When a (010)-oriented surface of Ir1 O6 Pd1 Sr3 in C2/c (terminated by Sr₂O₂ over Sr) is calculated with DFT (r2SCAN), the tensile surface stress averaged over directions is 2.0 N/m. We ran r²SCAN+rVV10 on a (150)-oriented surface of As1 In1 Se3 in Cmc2₁ (terminated by Se over AsSe) and found that its tensile surface stress averaged over directions is 0.3 N/m. When a (001)-oriented surface of Si4 Ti5 in Pnma (terminated by a half-occupied layer of Ti over 2 Si, Si, Si, 4 Ti, 4 Ti, Si, Si, 2 Si, 2 Ti and 2 Si) is calculated with DFT (r2SCAN), the tensile surface stress averaged over directions is 1.8 N/m. We ran DFT (r2SCAN) on a (110)-oriented surface of Al4 Pt13 Y6 in Im-3m (terminated by a half-occupied layer of Al over Pt) and found that its tensile surface stress averaged over directions is 1.2 N/m. When a (001)-oriented surface of Sc1 Sn1 Ti2 in Cmcm (terminated by Sc1 Sn1 Ti2 over Sc1 Sn1 Ti2) is calculated with DFT (r2SCAN), the tensile surface stress averaged over directions is 1.2 N/m. We ran DFT (r2SCAN) on the (110) surface of Mn2FeGe3 in Cmmm (ending in half a plane of MnGe over Ge) and found that its tensile surface stress averaged over directions is 0.7 N/m. When a (101)-oriented surface of Al4 Fe1 Ge2 Y2 in I4/mmm (terminated by Al over Ge) is calculated with DFT (r2SCAN), the tensile surface stress averaged over directions is 1.0 N/m. When a (10-12)-oriented surface of C2 N1 Zr3 in P-3m1 (terminated by C2 N1 Zr3 over C2 N1 Zr3) is calculated with DFT (r2SCAN), the tensile surface stress averaged over directions is 2.5 N/m. When a (201)-oriented surface of C3 O1 Zr4 in Cmmm (terminated by C3 O1 Zr4 over C3 O1 Zr4) is calculated with DFT (r2SCAN), the tensile surface stress averaged over directions is 2.3 N/m. We ran DFT (r2SCAN) on a (001)-oriented surface of Ag4 Sc5 Si6 in Immm (terminated by Sc over 2 Ag) and found that its tensile surface stress averaged over directions is -1.2 N/m. We ran DFT (r2SCAN) on a (110)-oriented surface of Hg3 Zr1 in Pm-3m (terminated by a half-occupied layer of Hg over ZrHg) and found that its tensile surface stress averaged over directions is 0.9 N/m. We ran DFT (r2SCAN) on a (100)-oriented surface of Al6 Co5 Mn1 in Cmmm (terminated by Al6 Co5 Mn1 over Al6 Co5 Mn1) and found that its tensile surface stress averaged over directions is 2.6 N/m. We ran DFT (r2SCAN) on a (101)-oriented surface of dicobalt boride in I4/mcm (terminated by Co over B) and found that its tensile surface stress averaged over directions is 2.5 N/m. When a (10-1)-oriented surface of Au1 Cr1 Te4 in P2/m (terminated by a half-occupied layer of Au over Te) is calculated with r²SCAN+rVV10, the tensile surface stress averaged over directions is 0.5 N/m. When the (110) surface of VAu4 in I4/m (ending in Au over Au and V) is calculated with DFT (r2SCAN), the tensile surface stress averaged over directions is 1.8 N/m. We ran DFT (r2SCAN) on a (111)-oriented surface of SFMO in Fm-3m (terminated by a half-occupied layer of Fe over SrO₃) and found that its tensile surface stress averaged over directions is -1.0 N/m. When a (10-1)-oriented surface of In1 Se1 Te2 in P2₁/m (terminated by Te (out of TeSe) over Se (out of TeSe) and Te) is calculated with r²SCAN+rVV10, the tensile surface stress averaged over directions is 1.0 N/m. We ran DFT (r2SCAN) on a (001)-oriented surface of Ag1 Ca2 Si3 in Fmmm (terminated by a half-occupied layer of Ca over AgSi) and found that its tensile surface stress averaged over directions is -0.3 N/m. When a (011)-oriented surface of ordered Ta₀.₂Nb₀.₈C in Immm (terminated by a half-occupied layer of C over Nb, C, Nb, C and Ta) is calculated with DFT (r2SCAN), the tensile surface stress averaged over directions is 1.6 N/m. We ran DFT (r2SCAN) on a (001)-oriented surface of Rh1 Si2 Y3 in Pnma (terminated by Y over Si) and found that its tensile surface stress averaged over directions is 1.4 N/m. We ran r²SCAN+rVV10 on a (103)-oriented surface of yttrium(III) selenide in Fddd (terminated by Y₂Se₃ over Y₂Se₃) and found that its tensile surface stress averaged over directions is 0.6 N/m. When the (110) surface of Ta3P in P42/n (ending in Ta over 2 Ta) is calculated with DFT (r2SCAN), the tensile surface stress averaged over directions is 1.1 N/m. We ran DFT (r2SCAN) on a (100)-oriented surface of Rh1 Sr2 in Fm-3m (terminated by a half-occupied layer of Rh over 2 Sr) and found that its tensile surface stress averaged over directions is -0.9 N/m. We ran r²SCAN+rVV10 on a (11-20)-oriented surface of ordered HgSe₀.₈S₀.₂ in R3m (terminated by Hg₅Se₄S over Hg₅Se₄S) and found that its tensile surface stress averaged over directions is 0.3 N/m. When the (100) surface of YPtAl2 in Cmcm (ending in YPtAl2 over YPtAl2) is calculated with DFT (r2SCAN), the tensile surface stress averaged over directions is 2.2 N/m. We ran r²SCAN+rVV10 on a (150)-oriented surface of tin monosulfide in Cmc2₁ (terminated by Sn over S and Sn) and found that its tensile surface stress averaged over directions is 0.6 N/m. When a (0001)-oriented surface of Ba1 Cu2 Pd3 in P6/mmm (terminated by a half-occupied layer of BaCu₂ over 3 Pd) is calculated with DFT (r2SCAN), the tensile surface stress averaged over directions is 1.2 N/m. When a (110)-oriented surface of B4 Cr1 Pr1 in Pbam (terminated by PrB over B) is calculated with DFT (r2SCAN), the tensile surface stress averaged over directions is 2.3 N/m. When a (110)-oriented surface of Bi1 In2 Sb1 in I-42d (terminated by Bi1 In2 Sb1 over Bi1 In2 Sb1) is calculated with r²SCAN+rVV10, the tensile surface stress averaged over directions is 0.5 N/m. We ran DFT (r2SCAN) on a (310)-oriented surface of Te4 Ti5 in I4/m (terminated by Te over Ti, Te and Ti) and found that its tensile surface stress averaged over directions is -0.2 N/m. We ran DFT (r2SCAN) on a (10-11)-oriented surface of NiAs-type PtSn in P6₃/mmc (terminated by a half-occupied layer of Pt over Sn) and found that its tensile surface stress averaged over directions is -0.2 N/m. When a (110)-oriented surface of chromium tetrafluoride in C2/c (terminated by F over F, F, F, F and F) is calculated with r²SCAN+U+rVV10, the tensile surface stress averaged over directions is 0.0 N/m.